orthorhombic Al4La3 in Immm by r2SCAN → elastic Debye temperature 272.9 K